DFT results

With r²SCAN, we obtain for an O atom (bonded to 1 In, 1 Ga and 1 Zn; 3.66 Å from the defect) at an O vacancy (charge 0; the missing O was bonded to 1 Ga and 2 Zn; nearest metals Ga at 1.4 Å, Zn at 1.8 Å, Ga at 2.9 Å, Zn at 3.1 Å and Ga at 3.8 Å) in a-InGaZnO4 (low density, 5.53 g/cc) (remark: such values missed their lab check; a learned potential made the glass) a C_Q (e²qQ/h) of ¹⁷O of 4.01 MHz and a quadrupolar asymmetry of 0.08. With LAK on r2SCAN geometries, we obtain for an O atom (bonded to 2 In, 1 Ga and 1 Zn at 1.84 to 2.29 Å) in non-crystalline In–Ga–Zn oxide with [In]:[Ga]:[Zn] = 3:1:2 (defect-free, quenched sample 1) (remark: such values missed their lab check; a learned potential made the glass) a C_Q (e²qQ/h) of ¹⁷O of -2.70 MHz.